Calculated properties

Ir2Pd3 in R-3m, Ni-on-Pd substitution (Ni_Pd) (next to 3 Ir and 9 Pd), on 1 of 21 sublattice sites by r2SCAN meta-GGA -> N(E) within ~0.4 eV of E_F 1.218 states/eV per atom
Ta3V2Re6Si in Cmmm by N12 -> average volume per atom 14.7 Å³ per atom
CaGe2O5 in P-1, Pt-on-Ca substitution (Pt_Ca), on 1 of 4 sublattice sites by mBEEF (remark: doubtful: it includes the strain energy of another functional's geometry) -> substitution energy E_sub 9.18 eV
Ni3Sn2Sb in Cmcm, (110) surface, 17.7 Å film by DFT (PBEsol) -> N(E) within ~0.2 eV of E_F 0.565 states/eV per atom
rock-salt InP in Fm-3m by HSE06 hybrid DFT -> N(E) within ~0.4 eV of E_F 0.404 states/eV per atom
Mo3VS4Te4 in Pm, As substituting for Te (site 3 of 4), 1 in 8 by r²SCAN+D3(BJ) -> N(E) within ~0.4 eV of E_F 0.509 states/eV per atom
TiZrTaSe6, Co-on-Ti substitution (Co_Ti) in a sheet, on 1 of 4 sublattice sites by DFT (PBEsol) -> substitution energy E_sub 3.01 eV
In2S3 in R-3c, (11-20) surface, 6.6 Å film by HSE06 hybrid DFT -> electron affinity χ 4.97 eV
HfTiPt2Se8 in P2/m, neutral Pt vacancy (V_Pt) (site 1 of 2), supercell of 24 atoms by rev-vdW-DF2 -> N(E) within ~0.4 eV of E_F 0.396 states/eV per atom
ordered Sc0.4In0.6N (11-20) in R3m, 3.5 Å thin film by HISS -> electron affinity χ 2.65 eV
Au3TaSe4 in P-43m by r2SCAN meta-GGA -> Poisson's ratio ν_H in the Hill approximation 0.286, polycrystalline longitudinal elastic wave velocity v_l 2.610 km s⁻¹, transverse acoustic velocity v_T in polycrystalline form 1.429 km s⁻¹, elastic Debye temperature θ_D 156.0 K
CdI2-type nickel dioxide, Zn-on-Ni substitution (Zn_Ni), 5.56% Zn doping by HSE06+D3(BJ) (remark: doubtful) -> calculated widest band gap in the vicinity of the Fermi level 1.101 eV